First-principles data

rev-vdW-DF2 predicts that Cu(iPr-amd) adsorbed on Al/Cu-terminated η2-CuAl(001) (axes b < c < a) (iPr-amd: N,N'-diisopropylacetamidinate) has a minimum Cu(ads)-Cu(surf) bond distance of 2.39 Å, a d_min(Cu–Al), adsorbate Cu to surface Al of 2.48 Å, a d_min(N–Al), adsorbate N to surface Al of 1.97 Å, a maximum C-C bond length within the adsorbate of 1.53 Å, a longest carbon-nitrogen bond length in the adsorbate of 1.49 Å and an intramolecular Cu–N bond length of the adsorbed species of 1.91 Å.